Ag2Co2PtAl5 in C2/m was studied in r²SCAN, where its near-Fermi-level density of states (DOS, window half-width ≈ 0.2 eV) equals 0.420 states/eV per atom.
Within vdW-DF-cx, CN in P6_3mc is found to have a near-Fermi-level density of states (DOS, window half-width ≈ 0.2 eV) of 0.430 states/eV per atom and a Fermi velocity averaged over the Fermi surface of 5.225 10⁵ m/s.
Pd5AuBi4 in Immm (keeping the Pd5AuSn4 lattice) was studied in GGA-PBEsol, where its near-Fermi-level density of states (DOS, window half-width ≈ 0.2 eV) equals 0.431 states/eV per atom.
FeRh2Al4 in I4/mmm was studied in r2SCAN-L, where its near-Fermi-level density of states (DOS, window half-width ≈ 0.2 eV) equals 0.401 states/eV per atom.
Ti7AlN2 in Fm-3m was studied in LDA (VWN), where its near-Fermi-level density of states (DOS, window half-width ≈ 0.2 eV) equals 1.018 states/eV per atom.
Within optB88-vdW, La2PdAs2 in P63/mmc (+1% biaxial strain in the (0001) plane) is found to have a near-Fermi-level density of states (DOS, window half-width ≈ 0.2 eV) of 0.184 states/eV per atom.
zirconium(IV) selenide in P4/nmm was studied in PBEsol+SOC, where its near-Fermi-level density of states (DOS, window half-width ≈ 0.2 eV) equals 0.128 states/eV per atom.
Co4PtAl5 in P4/mmm was studied in r²SCAN, where its near-Fermi-level density of states (DOS, window half-width ≈ 0.2 eV) equals 0.296 states/eV per atom.
Within LDA, CrPd2Ag in P4/mmm is found to have a near-Fermi-level density of states (DOS, window half-width ≈ 0.2 eV) of 0.819 states/eV per atom, a Fermi velocity averaged over the Fermi surface of 3.035 10⁵ m/s, a spin polarisation near the Fermi level of 75.55 % and a max. atomic spin moment m_s of 3.260 Bohr magnetons.
Within r²SCAN, YLu2As3 in I4/mmm is found to have a near-Fermi-level density of states (DOS, window half-width ≈ 0.2 eV) of 0.076 states/eV per atom.
FeRh2Al in P4/mmm (keeping the FeRh2In lattice) was studied in GGA-PBEsol, where its near-Fermi-level density of states (DOS, window half-width ≈ 0.2 eV) equals 0.812 states/eV per atom, its Fermi velocity averaged over the Fermi surface equals 2.418 10⁵ m/s, its spin polarisation near the Fermi level equals -73.99 %, its max. atomic spin moment m_s equals 3.244 Bohr magnetons, its MAE (positive for easy axis) equals -0.032 meV/atom and its MAE density (easy axis if positive) equals -0.350 MJ/m³.
SnHg4SeTe4 in I4/mmm was studied in r²SCAN, where its near-Fermi-level density of states (DOS, window half-width ≈ 0.2 eV) equals 0.434 states/eV per atom.